According to r2SCAN+rVV10, polar o-Hf0.5Zr0.5O2 with 6.25% of the cations replaced by Sr and 3.12% of the O sites left vacant as compensation ((001) growth plane, 0% biaxial strain, disorder represented by a single quasi-random Hf15Zr15Sr2O62 supercell) (remark: not checked against measurements) has a lattice constant a of 5.275 Å, a lattice constant b of 5.046 Å and a lattice constant c of 5.113 Å. At the PBEsol on HSE06 geometries level, the C–C complex (CSi–CO) in low quartz (silicon(IV) oxide) (charge -1, spin 1/2, about C1 symmetry, nucleus: Si with 4 O at 1.65 to 1.75 Å and 1 C at 2.08 Å, 2.08 Å from the atom with the most spin) (remark: this charge is never the stable one) shows a net spin on the atom (in its Voronoi cell) of -0.004 electrons.